Computed values

compound & symmetry & case & theory & remark & result \\
\hline
the Σ15 (5-12)[11-2] symmetric tilt grain boundary in bcc Mo & - & - & r²SCAN & not checked against measurements & separation work 4.52 J/m^2 \\
strained Ge(001)-2x1:H (−3.0% in-plane, negative for compression) & - & reaction H* + H* → H2(g) (recombinative desorption; both atoms leave one Ge atom) with both atoms from the first of two neighbouring top atoms that aren't dimerised (GeH-H and GeH-H), lateral cell area of 2.41 nm² & rev-vdW-DF2//r²SCAN+rVV10 & r2SCAN+rVV10 missed its lab check on barriers & forward reaction barrier, Ea,fwd 1.49 eV; reverse barrier height with respect to the products in their adsorbed state 0.73 eV \\
amorphous InGaZnO4 with 6.9 OH per nm² & - & reaction Ru(tmm)(CO)3 → Ru(tmm)(CO)2* + CO (Ru(tmm)(CO)3 = tricarbonyl(trimethylenemethane)ruthenium) at a full inhibitor layer of (dimethylamino)trimethylsilane (bound by SiMe3(NMe2) + H* → SiC3H9* + C2H7N; 3.4 per nm²), 1.16 nm² cell, gas at 10 Pa & transition-state theory on optB88-vdW//r²SCAN+rVV10 & not checked against measurements; a structure isn't fully relaxed; from a constrained structure, not a true saddle; one patch of a glass that a learned potential made; the final products' energy is unknown; the slab has a lower form; with estimated vibrations & log10(net TOF / s⁻¹) at 150 °C, without competing reactions -40.6; log10(net TOF / s⁻¹) at 250 °C, without competing reactions -33.0; log10(net TOF / s⁻¹) at 350 °C, without competing reactions -27.8 \\
aqueous cleavage of the Si-O bond of SiF2-O in the ring SiF2O(SiH2O)3 (a cluster model of SiO2) by HF & - & microsolvated by 3 extra waters, 1 mol/L etchant, associative route & LC-ωPBE-D3(BJ)/SMD//B3LYP-D4 & this method missed its lab check; in ωB97M-V/SMD it lies below a neighboring minimum, so is no barrier from that side & ΔG(separated reactants → H-transfer TS3) at 25 °C 30.1 kJ/mol \\
reaction Ti(CH3)2Cp2(g) + 2 SiH3CH3(g) → TiSi2(s) + 14/5 CpH(g) + 28/5 H2(g) & - & - & CCSD(T) with measured sublimation enthalpies and rev-vdW-DF2's formation energy of the solid & - & heat of reaction at 298 K (ΔH) 2.43 eV \\
gallium monoarsenide & F-43m & ordered Cd-for-Ga substitution (1 per 8 Ga sites), F-43m Ga7CdAs8 simulation cell, zero net charge & r²SCAN & - & lattice constant a_avg expressed for the parent unit cell 5.718 Å; volume difference from the pure host crystal per cadmium atom 9.4 Å^3 \\
isolated neutral C–Pt atom pair & - & different orbitals for different spins, lowest state found & scalar-relativistic r²SCAN & - & 2M_S at R = 0.5 Å 2; 2M_S at R = 0.6 Å 2; 2M_S at R = 0.7 Å 0.00; 2M_S at R = 0.8 Å 0.00; 2M_S at R = 0.9 Å 0.00; 2M_S at R = 1 Å 0.00 \\
methylated a-SiO2 representing SiOCH, with surface densities of 2.8 nm⁻² for Si-CH3 and 1.4 nm⁻² for OH & - & dicarbonyl(cyclopentadienyl)cobalt adsorbed, 1.45 nm² supercell, gas pressure 10 Pa & transition-state theory on rev-vdW-DF2//r²SCAN+rVV10 & not checked against measurements; one patch of a glass that a learned potential made; the slab may have a lower form & lg θeq for molecular adsorption at 250 °C, with no reactions considered -8.4 \\
gas-phase dissociation InMe3(SMe2)⁻ (in loosely held pieces) → InMe2(SMe2)⁻ (as loosely held pieces) + CH3 & - & - & ωB97M-V//ωB97X-D3(BJ) & not checked against measurements; the ion is at best metastable; a dipole-bound anion wouldn't show in this basis & dissociation energy at 0 K 1.71 eV \\
surface reaction Ru(CH3C(CH)C(CH2)CH3)(CO)3* = Ru(CO)3* + CH3C(CH)C(CH2)CH3* at Ru(0001) & - & - & harmonic transition-state theory on optB88-vdW//rev-vdW-DF2 & the same calculation in rev-vdW-DF2 missed its lab check on barriers & log10 of the rate constant of the forward reaction in s⁻¹ at 200 °C 12.7; log10 of the rate constant of the forward reaction in s⁻¹ at 300 °C 12.7; log10 of the rate constant of the forward reaction in s⁻¹ at 400 °C 12.7; log10 of the reverse rate constant in s⁻¹ at 300 °C, per site at unit coverages 8.8 \\
CH* decomposition to C* and H* over carbon-covered Rh(111) (4.0 C adatoms per nm²) & - & lateral cell area: 1.01 nm² & rev-vdW-DF2 & not checked against measurements & ΔEr (each adsorbed species calculated separately) 0.73 eV \\
the gas-phase dissociative electron attachment e⁻ + SeOBr → SeBr⁻ + O & - & - & ωB97M-V//ωB97X-D3(BJ) & not checked against measurements & thermodynamic threshold (T = 0 K) 1.33 eV \\
regular Zn-O bond near the a-HfO2/a-InGa3Zn2O8 interface & - & 0.3 Å into the amorphous HfO2 from interface 1, total charge 0, reaction: Zn-O + H2O → Zn-OH + H-O & HSE06 & one path at one site in one model; an end point may not be fully relaxed; not checked against measurements & EIS relative to neutral site + H2O(g) 0.05 eV; transition-state energy, ETS, with the bare neutral site and H2O in the gas phase as the energy zero 1.18 eV \\
silicon (100)-(2×1) with a single chlorine on each dimer atom & - & etch step (*Ge)SiCl3 + Cl(g) → *Ge• + SiCl4(g) (Cl• breaking the last Si-Ge back bond, from the Si side; once the site has reacted with 2 Cl2; Ge in place of three of the site's Si neighbours), A = 1.18 nm² per surface cell & HSE06-D3(BJ)//r²SCAN+rVV10 & not checked against measurements; includes the strain of a crowded layer; other bonds change too & desorption energy of the gaseous reaction product 0.40 eV \\
clean Cu(111) & - & reaction Ru(chd)(CO)3 → RuC8H7O2* + H* + CO* (in which further bonds part too; Ru(chd)(CO)3 = tricarbonyl(1,3-cyclohexadiene)ruthenium), slab cell with a surface area of 0.88 nm² & rev-vdW-DF2//r²SCAN+rVV10 & r2SCAN+rVV10 missed its lab check on barriers; a lower, reacted state exists & reaction barrier from the adsorbed state 1.22 eV \\
otherwise H-covered 4H-SiC(000-1) with bilayer steps & - & reaction SiH2Cl2(g) → SiHCl2* + H* (dissociative adsorption) at two neighbouring atoms of a step's edge (bare Si and bare Si), 2.62 nm² cell & RPBE//r²SCAN+rVV10 & not checked against measurements; a structure isn't fully relaxed; its electronic state is in doubt & product energy referenced to the separated reactants -2.22 eV \\
the reaction Ru(acac)(CO)2* → Ru(CO)2* + acac* on Ru/Si-terminated CsCl-type RuSi(110) & - & acac: acetylacetonate & harmonic transition-state theory on rev-vdW-DF2 & this method missed its lab check on barriers; the saddle is mainly another motion than the bond's breaking & log10 of the rate constant of the forward reaction in s⁻¹ at 200 °C -1.9; log10 of the rate constant of the forward reaction in s⁻¹ at 300 °C 0.7; log10 of the rate constant of the forward reaction in s⁻¹ at 400 °C 2.6; log10 of the reverse rate constant in s⁻¹ at 300 °C, per site at unit coverages 3.8 \\
the aqueous cleavage of the Si-Ge bond of SiF3-GeH3 (a cluster model of SiGe) by HF2⁻ & - & 3 further explicit waters, etchant at 1 mol/L, associative path & r²SCAN-D4/SMD//B3LYP-D4 & this method missed its lab check; a structure keeps a stray imaginary mode & G_rel of the product complex (25 °C, reference: infinitely separated reactants) -143.4 kJ/mol \\
gaseous TaCl5(PH3) & - & name: pentachloro(phosphine)tantalum & r²SCAN-D4//ωB97X-D3(BJ) & not checked against measurements & IE_v 9.89 eV; vertical EA 1.89 eV; adiabatic electron affinity EA_ad 2.23 eV; E(neutral) − E(anion) at the anion's equilibrium geometry 2.52 eV \\
gas-phase reaction SnMe3(OH) → SnMe2(OH) + Me & - & - & a collision-limit estimate on PBE0-D3(BJ) & not checked against measurements & upper-limit estimate of log10(k∞ / s⁻¹) at T = 200 °C -12.4; upper-limit estimate of log10(k∞ / s⁻¹) at T = 300 °C -7.1; upper-limit estimate of log10(k∞ / s⁻¹) at T = 400 °C -3.3 \\
amorphous 3:2:1 indium-gallium-zinc oxide & - & O atom (of a hydroxyl; neighbours In at 2.07 Å (which has 5 O), In at 2.14 Å (6 O); H at 0.976 Å; 0.98 Å from the defect) at interstitial H (charge +1; as a hydroxyl; nearest metals In at 2.6 Å, Ga at 2.6 Å, In at 2.8 Å, In at 3.1 Å and In at 3.1 Å) & LAK ΔSCF on r²SCAN geometries & a learned potential made the glass; includes a lasting rearrangement of the glass; without the cell's charged background, about 0.2 eV higher per unit of positive charge & ΔEB(O 1s) with respect to the pristine-film O average 1.27 eV \\
titanium trialuminide & I4/mmm & Ti-on-Al antisite, D0_22-ordered, aluminum site at Wyckoff 2b & r²SCAN & - & relaxation volume in a 256-site supercell 2.5 Å^3; nearest defect atom–Ti distance 2.77 Å; Bader charge of the Ti defect atom 0.70 e \\
rearranged fluorinated m-HfO2(-111) with surface F, after 3.1 O/nm² are each replaced by 2 F & - & reaction O(surface) + 2 HF(g) → 2 F(surface) + H2O(g), A = 1.31 nm² per surface cell & HSE06//r²SCAN+rVV10 & not checked against measurements; a rebuilt layer, which a real surface needn't reach & average reaction energy from zero to this coverage -1.22 eV; coverage-averaged reaction energy, 2.3 nm⁻² → this coverage -1.01 eV \\
hafnium-doped wurtzite AlN (6.25% of the cation sites) with 2.08% compensating cation vacancies & - & (0001) film, 0% epitaxial strain, one Al44Hf3N48 SQS supercell & PBEsol & not checked against measurements & longitudinal sound velocity v33^D 9.27 km s⁻¹ \\
aqueous cleavage of the Sn-O bond of Sn(OH)3-OIn(OH)2(H2O) (a cluster model of an oxide of In, Ga, Zn or Sn, such as IGZO or ITO) by OH⁻ & - & hydrolysis reaction, 3 additional explicit waters, etchant concentration 1 mol/L & LC-ωPBE-D3(BJ)/SMD//B3LYP-D4 & this method missed its lab check; includes the metal's uptake of water; the metal may hold too few waters; forms with a further bridge, which can be much lower, were left out & free energy of the pre-reaction complex with respect to the isolated reactants at 25 °C -112.7 kJ/mol; Gibbs energy of activation Δ‡G from separated reactants (tin–oxygen bond cleavage, T = 25 °C) -73.0 kJ/mol; G_rel of the product complex (25 °C, reference: infinitely separated reactants) -74.3 kJ/mol \\
arsenic dangling-bond site (2 Ga + 1 In back bonds) with extra H near the interface that Al2O3 forms with the (110) surface of In0.5Ga0.5As & - & depth 1.0 Å in In0.5Ga0.5As, interface 2 = lower (110) In0.5Ga0.5As face meeting Al2O3 & HSE06 & one site in one model; one charge is only metastable; a lower structure may be missing; this method missed its lab check & trap energy ET − EV for the 0/-1 transition, with respect to the In0.5Ga0.5As valence band 1.39 eV \\
F-substituted a-Al2O3 (initially bare, 9.9 O nm⁻² replaced, 2 F for each) & - & A = 1.11 nm² per surface cell & HSE06//r²SCAN+rVV10 & a rebuilt layer, which a real surface needn't reach; one patch of a glass that a learned potential made; the slab may be too thin & VBM of the upper half of the slab vs. vacuum -10.05 eV; E_CBM − E_vac for the slab's top half -3.57 eV \\
RuCp2 adsorbed on TiN(111), with a full layer of O in the places of the next N & - & adsorbed without dissociation, 1.08/nm² & r²SCAN+rVV10 & an idealized termination; a bond of the surface opens & q_ads (Bader, net) 0.24 e; work function change upon adsorption -3.33 eV \\
an isolated pair of neutral Cl and Xe atoms & - & lowest electronic state found, relative to the separate atoms & scalar-relativistic PBE0 & not checked against measurements & interatomic potential at 1.2 Å 84.22 eV; interatomic potential at 1.3 Å 57.32 eV; interatomic potential at 1.4 Å 38.98 eV; interatomic potential at 1.5 Å 26.68 eV; interatomic potential at 1.6 Å 18.43 eV; interatomic potential at 1.8 Å 8.757 eV \\
nitrogen vacancy (V_N) in the vicinity of the Si4O5N2/Si(001) interface & - & interface 1, depth 1.7 Å into a-Si4O5N2, 3 silicon neighbors & r²SCAN & one site in one model; not converged with the cell's size; the same calculation in HSE06 missed its lab check & +1/-1 trap level above the silicon valence band edge 0.46 eV \\
gaseous ZrCpBr2 & - & name: dibromo(cyclopentadienyl)zirconium & B2GP-PLYP-D3(BJ)//ωB97X-D3(BJ) & not checked against measurements; a ground state's spin is unsure & adiabatic electron affinity EA_ad 1.02 eV; E(neutral) − E(anion) at the anion's equilibrium geometry 1.20 eV \\
a-In-Ga-O (cation ratio In:Ga = 1:2) & - & Ga atom (bonded to 4 O; to 5 O without the defect; 3.25 Å from the defect) at an O vacancy holding one H (charge +1; as H on metal; the missing O was bonded to 2 In and 2 Ga; nearest metals Ga at 1.8 Å, Ga at 2.2 Å, In at 2.3 Å, In at 2.7 Å and Ga at 3.5 Å) & r²SCAN & such values missed their lab check; a learned potential made the glass; includes a lasting rearrangement of the glass; the sign means little, as η is near 1 & ⁷¹Ga quadrupole coupling C_Q (eQV_zz/h) 14.3 MHz; ηQ 0.96 \\